First-principles data

formula	space group	system	theory	remark	result
Ti2Co	I4/mcm	neutral Ti-on-Co antisite, 24-atom cell	r2SCAN	-	density of states within about 0.4 eV of the Fermi energy 1.249 states/eV per atom
Ti2Ta2Ge3Si5	C2	-	r2SCAN	-	density of states within about 0.4 eV of the Fermi energy 0.297 states/eV per atom
HgPo	Fm-3m	-	HSE06	-	density of states within about 0.4 eV of the Fermi energy 0.478 states/eV per atom
SbTe5	P2/m	Sb-site P (P_Sb), 1 in 4	r2SCAN	doubtful: the cells may differ in a second way, such as a distortion that only some of them made, so their differences needn't come from the stated change	density of states within about 0.4 eV of the Fermi energy 0.336 states/eV per atom
Ag5BiTe6	C2/m	-	r2SCAN	-	density of states within about 0.4 eV of the Fermi energy 0.530 states/eV per atom
HfZr5C5	P-1	neutral C vacancy (V_C) (site 2 of 3), 33-atom cell	HSE06	-	density of states within about 0.4 eV of the Fermi energy 0.250 states/eV per atom
Y4SnPTe2	P2/m	-	r2SCAN+SOC	-	density of states within about 0.4 eV of the Fermi energy 0.295 states/eV per atom
Ti2Rh4Ni2B	I4/mmm	Ti-site vanadium, 1 in 8	PBEsol	-	density of states within about 0.4 eV of the Fermi energy 0.575 states/eV per atom
rhombohedral Sb	R-3m	-	PBEsol	doubtful	density of states within about 0.4 eV of the Fermi energy 0.211 states/eV per atom
Ti5Ga2C3	R-3m	Ga-site Si (Si_Ga), 1 in 8	LDA	-	density of states within about 0.4 eV of the Fermi energy 0.332 states/eV per atom
FeIr7	I4/mmm	-	PBEsol	-	density of states within about 0.4 eV of the Fermi energy 0.956 states/eV per atom; maximum local spin moment 2.656 Bohr magnetons
CdI2-type HfTe2	-	Hf-site W (W_Hf), 1 in 9	LDA	-	density of states within about 0.4 eV of the Fermi energy 0.405 states/eV per atom
Ti4GeN2	Cmcm	-	BEEF-vdW	-	density of states within about 0.4 eV of the Fermi energy 0.514 states/eV per atom
Ca2Pt2In3Sn	Cm	-	LDA	-	density of states within about 0.4 eV of the Fermi energy 0.374 states/eV per atom
ZrTaNb4N6	P3m1	Sb substituting for Nb (site 4 of 4), 1 in 16	PBEsol	-	density of states within about 0.4 eV of the Fermi energy 0.285 states/eV per atom
YAl6	P4/nbm	-	HISS	-	density of states within about 0.4 eV of the Fermi energy 0.203 states/eV per atom
Ta7W5	Cmmm	neutral Ta vacancy (V_Ta) (next to 7 Ta and 7 W), 24-atom cell	r2SCAN+SOC	-	density of states within about 0.4 eV of the Fermi energy 0.859 states/eV per atom
TaB2	P-3m1	Ta-site Ga (Ga_Ta), 1 in 18	PBEsol	-	density of states within about 0.4 eV of the Fermi energy 0.318 states/eV per atom
BaPd3Ga2	P6/mmm	Ga-site Cd (Cd_Ga), 1 in 12	HSE06	-	density of states within about 0.4 eV of the Fermi energy 0.242 states/eV per atom
La2Pd2ZnSn	Pmc21	-	SOGGA	-	density of states within about 0.4 eV of the Fermi energy 0.653 states/eV per atom
LaAuSi	P63/mmc	-	PBEsol	-	density of states within about 0.4 eV of the Fermi energy 0.589 states/eV per atom; Hill-averaged shear modulus G_H 42.89 GPa; Hill-averaged Young's modulus 112.1 GPa; C11 183.6 GPa; C12 75.92 GPa; C13 72.28 GPa
Pt5Cu	P4/mmm	neutral O interstitial (O_i), 24-atom cell	HISS	-	density of states within about 0.4 eV of the Fermi energy 0.840 states/eV per atom
YAu2Ga2	Cmme	Ga-site Cd (Cd_Ga) (4-fold site), 1 in 12	HSE06	-	density of states within about 0.4 eV of the Fermi energy 0.372 states/eV per atom
Mg2Ni3In	P63/mmc	neutral Mg-on-In antisite (Mg_In), 36-atom cell	r2SCAN+rVV10	-	density of states within about 0.4 eV of the Fermi energy 0.661 states/eV per atom